Computed values

r2SCAN+D3(BJ) predicts that a neutral S vacancy defect (Vac(S)) (site 4 of 7) in Ta3MoS7Se (R3m) (cell size N_atoms = 36) has a mean density of states in a window of roughly ±0.4 eV centred on E_F of 0.427 states/eV per atom.

HSE06 predicts that TaIr8Al27 (R3m) (widely separated impurity pair) has a mean density of states in a window of roughly ±0.4 eV centred on E_F of 0.133 states/eV per atom.

r2SCAN gives a neutral Mo antisite on the Ir site (Mo(Ir)) (site 1 of 2) in Mo3RuIrPt (Amm2) (cell size N_atoms = 36) a mean density of states in a window of roughly ±0.4 eV centred on E_F of 0.768 states/eV per atom.

HSE06 gives Ni replacing Ge (Ni(Ge)) in Hf2Ge (I4/mcm) (1-in-8 replacement) a mean density of states in a window of roughly ±0.4 eV centred on E_F of 0.493 states/eV per atom.

PBEsol gives ScHfIrCu (F-43m) a mean density of states in a window of roughly ±0.4 eV centred on E_F of 0.647 states/eV per atom.

PBEsol predicts that Li replacing Cu (Li(Cu)) (site 2 of 2) in Zr2PdNiCu2In2 (P-4m2) (1-in-8 replacement) has a mean density of states in a window of roughly ±0.4 eV centred on E_F of 0.422 states/eV per atom.

LDA gives a neutral Ca vacancy defect (Vac(Ca)) (site 1 of 2) in CaZnGe (P-6m2) (cell size N_atoms = 36) (remark: doubtful: the average over energy may be far from the value at the Fermi level itself, and can even change the other way) a mean density of states in a window of roughly ±0.4 eV centred on E_F of 0.318 states/eV per atom.

PBEsol gives CoPdNi4 (C2/m) a mean density of states in a window of roughly ±0.4 eV centred on E_F of 1.361 states/eV per atom, an electron spin polarization in an energy window around E_F of -67.16 % and a largest atomic spin magnetic moment of 1.832 μB.

HSE06 gives beta-MoB2 a mean density of states in a window of roughly ±0.4 eV centred on E_F of 0.240 states/eV per atom.

WC gives Ti replacing vanadium (Ti(V)) (8-fold site) in V5B2C (I4/mcm) (10% Ti doping) a mean density of states in a window of roughly ±0.4 eV centred on E_F of 0.575 states/eV per atom.

r2SCAN gives Ge replacing Si (Ge(Si)) (9-fold site) in ZrTaIr2Si2 (P21/m) (1-in-8 replacement) a mean density of states in a window of roughly ±0.4 eV centred on E_F of 0.448 states/eV per atom.

HSE06 gives Nb replacing Mo (Nb(Mo)) (6-fold site) in Mo3C2Si (P63/mmc) (1-in-24 replacement) (remark: doubtful: the cells may differ in a second way, such as a distortion that only some of them made, so their differences needn't come from the stated change) a mean density of states in a window of roughly ±0.4 eV centred on E_F of 0.477 states/eV per atom.